Computed values

SnGe$_2$O$_4$ in P4$_2$/mbc | r2SCAN | hole effective mass in the ab plane: 1.5 m_e | hole effective mass along the c axis: 1.2 m_e
Rb$_2$TeI$_4$Br$_2$ in C2/m | r²SCAN+rVV10 | hole mass along the b-axis: 0.94 m_e | effective mass of holes at 5° to the c-axis: 1.4 m_e | hole eff. mass (5° from bc-plane normal): 9.1 m_e
Ca(N$_3$)$_2$·2H$_2$O in P2$_1$/c | r²SCAN+rVV10 | hole mass along the b-axis: 1.9 m_e | hole band mass in a direction inclined at 5° to [100]: 35 m_e | effective mass of holes at 5° to the ab-plane normal: 45 m_e
Pb$_4$MgSe$_5$ in R-3m | r²SCAN+rVV10 | hole effective mass in the ab plane: 0.16 m_e | hole effective mass along the c axis: 0.21 m_e
HgPSeS$_2$ in P-1 | r²SCAN+rVV10 | hole band mass in a direction inclined at 18° to [100]: 0.56 m_e | hole effective mass at 22° from [1−1−1]: 1.2 m_e | m$_h$* (14° from b*): 2.2 m_e
AuInSe$_2$ in P4$_2$/m | r²SCAN+rVV10 | hole effective mass in the ab plane: 1.3 m_e | hole effective mass along the c axis: 0.53 m_e
C$_{16}$H$_{10}$F$_2$O$_3$ in P-1 | r²SCAN+rVV10 | hole band mass in a direction inclined at 20° to [100]: 2.6 m_e | hole effective mass at 3° from [111]: 4.0 m_e | hole effective mass at 11° from [01−1]: 20 m_e
RbKAs$_3$ in Fmmm | r²SCAN+rVV10 | hole mass along the b-axis: 0.39 m_e | hole mass along the a-axis: 0.45 m_e | hole effective mass along the c axis: 1.4 m_e
NaBaClF$_2$ in P4mm | r2SCAN | hole effective mass in the ab plane: 2.8 m_e
C$_8$H$_{10}$Li$_4$O$_{13}$ in C222$_1$ | r²SCAN+rVV10 | hole mass along the a-axis: 4.6 m_e | hole mass along the b-axis: 31 m_e
Ca2YbAsCl3 in P4/mmm | r²SCAN+rVV10 | hole effective mass in the ab plane: 26 m_e | hole effective mass along the c axis: 8.8 m_e
SrGaF$_5$ in C2/c | r2SCAN | hole band mass in a direction inclined at 8° to [100]: 9.1 m_e | hole mass along the b-axis: 17 m_e | effective mass of holes at 8° to the ab-plane normal: 44 m_e